{"compound": "m-HfO2", "system": "tungsten-calcium pair (WHf–CaHf), charge -2, spin 1, about C1 symmetry, nucleus: O with 1 W at 1.97 Å, 1 Hf at 2.00 Å and 1 Ca at 2.34 Å, 1.97 Å from the atom with the most spin", "method": "r2SCAN on HSE06 geometries", "electric quadrupole interaction constant eQV_zz/h of O-17 [MHz]": -2.64, "spin-up minus spin-down electron count in the atom's Voronoi cell [electrons]": 0.071}
{"compound": "amorphous In-Ga-Zn oxide (In:Ga:Zn = 1:1:2)", "system": "H atom (neighbours Zn at 1.61 Å (which has 3 O); nearest O at 2.55 and 2.81 Å; H at 1.59 Å) at two interstitial H from a split H2 (charge 0; as one H on metal and a hydroxyl; the metals nearest to either H are Zn at 1.6 Å, Zn at 2.5 Å, In at 2.6 Å, In at 2.6 Å and In at 2.8 Å)", "method": "LAK on r2SCAN geometries", "remark": "such values missed their lab check, which had only other elements; a learned potential made the glass", "²H quadrupole coupling constant C_Q [MHz]": 0.053, "asymmetry η_Q of the quadrupole coupling tensor": 0.25}
{"compound": "anatase-phase TiO2 in which 2 Al and 1 Mo replace Ti atoms in a cell of 16 formula units", "system": "lowest arrangement found, stress-free", "method": "GGA-PBEsol", "remark": "the same calculation in r2SCAN+rVV10 missed its lab check; these methods wrongly put other TiO2 phases below rutile", "E − E_rutile [meV per formula unit]": -26.6}
{"compound": "CoSi", "space_group": "P213", "system": "added P atom, having taken the site of one Si, which it pushed off", "method": "r²SCAN", "remark": "not checked against measurements; a lower pair with a displaced host atom isn't counted; may not be converged with the cell's size", "ΔE_f relative to the most stable P site (Co-rich limit set by E_f = 0 for a native defect) [eV]": 6.56, "ΔE_f relative to the most stable P site (Si-rich limit set by E_f = 0 for a native defect) [eV]": 4.88, "defect formation energy relative to the lowest-energy P site, with chemical potentials halfway between their extremes [eV]": 5.72}
{"compound": "wurtzite GaN", "system": "interstitial sodium (Na_i), charge +1, no free-carrier scattering, 1e20 defects/cm³", "method": "HSE06 (partly with r2SCAN force constants) + T-matrix and Boltzmann transport", "remark": "the same calculation in r2SCAN missed its lab check on dopants that give free carriers; the defect's scattering is probably a little low", "avg. phonon-defect scattering rate (ΔIFC only, f = 1 THz) [ns⁻¹]": 0.028, "avg. phonon-defect scattering rate (ΔIFC only, f = 1.5 THz) [ns⁻¹]": 0.15, "avg. phonon-defect scattering rate (ΔIFC only, f = 2 THz) [ns⁻¹]": 0.50, "avg. phonon-defect scattering rate (ΔIFC only, f = 3 THz) [ns⁻¹]": 3.3, "avg. phonon-defect scattering rate (ΔIFC only, f = 4 THz) [ns⁻¹]": 41, "avg. phonon-defect scattering rate (ΔIFC only, f = 6 THz) [ns⁻¹]": 86}
{"compound": "HfZrO4", "space_group": "Pc", "system": "scandium-nitrogen pair (ScHf–NO), polar orthorhombic phase, Hf and Zr in alternate (001) planes, charge +3, spin 1/2, on the O site with 2 Hf and 1 Zr at a mean 2.11 Å, about C1 symmetry, nucleus: Hf with 6 O at 2.05 to 2.23 Å and 1 N at 2.30 Å, 2.3 Å from the atom with the most spin", "method": "PBEsol on HSE06 geometries", "spin-up minus spin-down electron count in the atom's Voronoi cell [electrons]": 0.006}
{"compound": "amorphous HfO2 film on amorphous In2O3", "system": "O atom (bonded to 1 H at 0.96 Å and 2 In at 2.17 to 2.27 Å; bonded to the added H; 2.7 Å into the amorphous In2O3 from the interface) at an In vacancy with added 3 H (charge +6; 3.0 Å into the amorphous In2O3 from the interface) in a stack", "method": "HSE06 ΔSCF", "remark": "atoms' shifts narrowly missed their lab check; one small model of the interface; includes a wider rearrangement of the stack; an unsure alignment", "O 1s chemical shift from the average binding energy in the bulk-like region of the amorphous In2O3 in the absence of the defect [eV]": 1.87}
{"compound": "α-cristobalite SiO2(101) with 4.9 single silanols per nm²", "system": "reaction Mg-O-H* + SiCl4 → Mg-O-SiCl3* + HCl (next cycle's ligand exchange; following O-H* + MgCp2 → O-Mg(C5H5)* + CpH and then O-Mg(C5H5)* + H2O → O-Mg(OH)* + CpH; the grafted Mg is bonded to two O and one OH of the surface), 1.63 nm² cell", "method": "transition-state theory on r2SCAN+rVV10", "remark": "this method missed its lab check on barriers; a higher saddle may lie on the way; the products lie above the transition state; the starting surface has a lower form", "log10 of the rate constant of crossing the barrier from an intermediate in s⁻¹, 100 °C": 8.4, "log10 of the rate constant of crossing the barrier from an intermediate in s⁻¹, 200 °C": 9.2, "log10 of the rate constant of crossing the barrier from an intermediate in s⁻¹, 300 °C": 9.7, "log10 of the rate constant of crossing the barrier from an intermediate in s⁻¹, 400 °C": 10.0}
{"compound": "surface reaction CCCHCHCO_ads → CHCHCC_ads + CO_ads over Rh(100)", "method": "harmonic transition-state theory on rev-vdW-DF2", "remark": "this method missed its lab check on barriers", "log10 k_f(200 °C) in s⁻¹": 8.0, "log10 k_f(300 °C) in s⁻¹": 9.0, "log10 k_f(400 °C) in s⁻¹": 9.8, "common logarithm of the rate constant of the back reaction in s⁻¹ per site, at 300 °C and unit coverages": 3.2}
{"compound": "Ni at the fcc Cu Σ13 (510)[001] symmetric tilt boundary", "system": "substituting for Cu 3.5 Å from the boundary plane, one solute atom per 0.98 nm²", "method": "r²SCAN", "remark": "this method missed its lab check", "segregation energy relative to a substitutional site in bulk Cu (negative = favorable segregation) [eV]": 0.02}
{"compound": "bare Ge(100), with buckled dimers (p(2×2))", "system": "band of the symmetric C-H stretch of CH3 bonded to C (4 modes per cell) at the reacting site after the step Hf(NEtMe)4 → Hf(NEtMe)3* + NEtMe*, 1.3 nm² cell", "method": "GGA-PBEsol", "remark": "not checked against measurements; another conformer than in r2SCAN+rVV10; the product may have lower forms", "IR intensity per cell from the dynamic dipole normal to the surface [km/mol]": 14}
{"compound": "uncovered (0001) surface of the hexagonal phase of La2O3", "system": "ordered monolayer of the sulfonic acid C12H26O3S (R-SO3H → RSO3* + H*, R = dodecyl, H* on a surface anion), 3.74 molecules per nm², 2 per cell", "method": "rev-vdW-DF2", "remark": "includes a rearrangement of the surface", "no. of gauche bonds in tails [per cell]": 0, "mean number of surface anchoring bonds [per molecule]": 4.5, "average length of the bonds between the molecule's oxygen and surface lanthanum [Å]": 2.85}